Calculated properties

## amorphous 83SiO2-13.5Al2O3-3.5B2O3 (mol%)
r²SCAN with HSE06's shift results
remark: a learned potential made the glass
calculated Tauc bandgap E_g: 6.99 eV
refractive index (633 nm): 1.498

## amorphous 58.8ZrO2-17.6Bi2O3-23.5PbO (mol%)
r²SCAN with HSE06's shift results
remark: a learned potential made the glass
calculated Tauc bandgap E_g: 3.44 eV
refractive index (633 nm): 2.252

## amorphous Ga20Ge16S50Se14
r²SCAN with HSE06's shift results
remark: a learned potential made the glass
refractive index (1550 nm): 2.262

## amorphous Ge32As14Ga14S40
HSE06 results
remark: a learned potential made the glass
calculated band gap (tail states excluded): 1.96 eV

## amorphous 87HfO2-13ZrO2 (mol%)
r²SCAN+rVV10 results
remark: a learned potential made the glass
density ρ: 8.921 g/cc
Young's modulus of elasticity: 149 GPa
cation coordination number (mean): 6.47
mean bond length: 2.113 Å
formation energy E_f: -3.71 eV atom⁻¹

## amorphous 32.8Al2O3-29.1Y2O3-38.1SiO2 (mol%)
HSE06 results
remark: a learned potential made the glass
calculated bandgap with tail states: 5.44 eV

## amorphous Co45Fe23Hf16Nb16
r²SCAN results
remark: a learned potential made the glass
density ρ: 9.960 g/cc
CN_avg: 12.5
mean bond length: 2.702 Å
formation energy E_f: 0.00520 eV atom⁻¹

## amorphous Si0.69Al0.31O1.365N0.32
r²SCAN results
remark: a learned potential made the glass
static k value: 5.60

## amorphous Si15Ge5Te45Se35
r²SCAN+rVV10 results
remark: a learned potential made the glass
density ρ: 4.555 g/cc
Young's modulus of elasticity: 15.7 GPa
CN_avg: 2.46
mean bond length: 2.507 Å
formation energy E_f: -0.126 eV atom⁻¹

## amorphous 64.5SiO2-29B2O3-6.5ZrO2 (mol%)
r²SCAN results
remark: a learned potential made the glass
static k value: 4.01

## amorphous N50Si43O7 (density 3.077 g/cm³)
r²SCAN results
remark: a learned potential made the glass
static k value: 8.78

## amorphous Zr50Ti35Nb15 oxide
r²SCAN with HSE06's shift results
remark: a learned potential made the glass
calculated Tauc bandgap E_g: 4.25 eV
refractive index (633 nm): 2.249

## amorphous 78.8ZnO-21.2Ga2O3 (mol%)
r²SCAN with HSE06's shift results
remark: a learned potential made the glass
refractive index (633 nm): 1.989

## amorphous P15Ge11Te39Se35
r²SCAN+rVV10 results
remark: a learned potential made the glass
density ρ: 4.652 g/cc
Young's modulus of elasticity: 16.4 GPa
CN_avg: 2.44
mean bond length: 2.499 Å
formation energy E_f: 0.00900 eV atom⁻¹

## amorphous Ge50As12S22Se16
r²SCAN with HSE06's shift results
remark: a learned potential made the glass
refractive index (1550 nm): 3.838

## amorphous 33.8Ta2O5-49.6SiO2-16.5Al2O3 (mol%)
a learned potential results
density ρ: 4.526 g/cc
number density (ρ_N): 65.08 atoms/nm³
mean coordination number (CN) of cations: 4.595

## amorphous 68.4ZnO-23.7Al2O3-7.9Ga2O3 (mol%)
r²SCAN with HSE06's shift results
remark: a learned potential made the glass
refractive index (633 nm): 1.837

## amorphous Si oxynitride with 38% N
r²SCAN with HSE06's shift results
remark: a learned potential made the glass
calculated Tauc bandgap E_g: 5.50 eV
refractive index (633 nm): 1.731

## amorphous Ge23Te47S30
r²SCAN with HSE06's shift results
remark: a learned potential made the glass; this method failed a lab check: Tauc gap, between like materials
calculated Tauc bandgap E_g: 0.868 eV

## amorphous Sb30Ge20Se50
r²SCAN with HSE06's shift results
remark: a learned potential made the glass; this method failed a lab check: Tauc gap, between like materials
calculated Tauc bandgap E_g: 0.915 eV

## amorphous Fe79Co11B10
r²SCAN results
remark: a learned potential made the glass
density ρ: 7.621 g/cc
CN_avg: 12.5
mean bond length: 2.527 Å
formation energy E_f: 0.0734 eV atom⁻¹

## amorphous 52.6ZrO2-42.1TiO2-5.3Bi2O3 (mol%)
r²SCAN results
remark: a learned potential made the glass
static k value: 26.2

## amorphous 34.1Ga2O3-24.6In2O3-41.3ZnO (mol%)
r²SCAN results
remark: a learned potential made the glass
static k value: 13.2

## amorphous Si56Y30Al14 oxynitride with 18% N
r²SCAN+rVV10 results
remark: a learned potential made the glass
density ρ: 3.531 g/cc
Young's modulus of elasticity: 112 GPa
cation coordination number (mean): 4.79
mean bond length: 1.957 Å
formation energy E_f: -2.90 eV atom⁻¹